When trigonal Cd4Se3Te in P3m1, no. 156 (+3% uniaxial strain along [0001]) is calculated with HSE, the calculated energy gap is 0.80 eV.
When Ta3Hf2C5 in C2/m (on the lattice of Ta3Ti2C5) is calculated with GGA-PBE, the nearest-neighbor distance averaged over all atoms is 2.198 Å and the ⟨d⟩ from the Hf site to its 6 NNs is 2.224 Å.
When a sheet of SbAlSe2Te (on the lattice of SbScSe2Te) is calculated with PET-OMat-S+D3(BJ) (machine-learned potential), the minimum optical phonon frequency ω_min at the Γ point (imaginary modes negative) is 32.87 1/cm.
We ran PET-OMat-S (machine-learned potential) on orthorhombic FeCoNi2 in Pmm2, no. 25 (-1% biaxial strain in the (001) plane) and found that its strain energy per atom is 1.587 meV per atom and its mean in-plane normal stress in the tension-positive convention is -2.393 GPa.
When a 2D slab of Ga6TeSe3S2 is calculated with HSE06@PBE (remark: doubtful), the ionization potential is 6.38 eV.
When tetragonal Gd2Ti2O5Se2 in I4/mmm, no. 139 is calculated with PBE+U, the max. atomic spin moment ms is 6.860 Bohr magnetons.
We ran PW91 on cubic Mo3Ni in Pm-3m, no. 221 and found that its bulk modulus is 240 GPa.
We ran GGA-PBEsol on orthorhombic potassium bismuth sulfide in Imma, no. 74 and found that its formation energy is -0.71 eV atom⁻¹.
We ran GGA-PBE on cubic Cr6Co6B in Fd-3m, no. 227 and found that its cell length a is 10.38 Å.
When orthorhombic Ba2SnTiO6 in Amm2, no. 38 is calculated with GGA-PBE, the calculated min. direct gap is 2.730 eV.
When trigonal Ge3Si in P-3m1, no. 164 (+1.6% uniaxial strain along [0001]) is calculated with GGA-PBE, the average volume per atom is 23.2 Å³/atom.
When tetragonal HfNbC2 in P4/mmm, no. 123 is calculated with GGA-PBE, the minimum optical phonon frequency ω_min at the Γ point (imaginary modes negative) is 187.5 1/cm.
We ran r2SCAN+rVV10 on monoclinic B2NP in Cm, no. 8 (+2.4% uniaxial strain along [001]) and found that its average volume per atom is 9.8 Å³/atom.
When tetragonal Ba2ZrSnO6 in P4/mmm, no. 123 (-1.5% uniaxial strain along [001]) is calculated with PET-MAD-S 1.6 (machine-learned potential), the average volume per atom is 14.4 Å³/atom.
When rock-salt niobium carbide in Fm-3m, no. 225 is calculated with GGA-PBE, the density of states within about 0.2 eV of the Fermi energy is 0.361 states/eV per atom and the Fermi velocity averaged over the Fermi surface is 8.177 10⁵ m/s.
We ran r2SCAN+rVV10 on trigonal InAl5N5Sb in P3m1, no. 156 and found that its density of states within about 0.4 eV of the Fermi energy is 0.121 states/eV per atom.
We ran PET-OMAD-S (machine-learned potential) on Tl6Sb5Bi in P-4m2 (on the lattice of In6Sb5Bi) and found that its Voigt–Reuss–Hill shear modulus is 15.40 GPa, its E_VRH is 41.80 GPa, its C11 is 71.89 GPa, its C12 is 31.82 GPa, its C13 is 42.94 GPa and its C33 is 60.53 GPa.
We ran GGA-PBE on trigonal InAlN2 in P3m1, no. 156 and found that its θD^el is 528.3 K.
When CdHgSSe in R3m (+0.8% uniaxial strain along [0001]) is calculated with Stillinger-Weber (force field) (remark: without LO-TO splitting), the maximum zone-center phonon frequency (no LO-TO splitting) is 343 1/cm.
When CuPt-ordered Ga2PAs is calculated with MACE-MPA-0 (machine-learned potential) (remark: without LO-TO splitting), the maximum zone-center phonon frequency (no LO-TO splitting) is 335 1/cm.
When orthorhombic Zr3GeO8 in Amm2, no. 38 is calculated with GGA-PBEsol (remark: doubtful), the reciprocal of the direction-averaged inverse hole effective mass is 1.635 m0.
When Te4Se5 in P1 (P1 order with 44% unlike pairs) is calculated with GGA-PBEsol (remark: doubtful: the gap is so narrow that the bands may be crossed or inverted), the calculated min. direct gap is 0.054 eV.
When K2Ta2P3Cl3 in Amm2 is calculated with GGA-PBE, the density of states within about 0.2 eV of the Fermi energy is 0.330 states/eV per atom.
We ran GGA-PBE on cubic titanium dioxide in Fm-3m, no. 225 (on the lattice of ZrO2) and found that its average electron effective mass is 0.97 m0. When unstrained TiO2 (anatase, I41/amd) is measured, the electron mass is 1 m_e (approximate).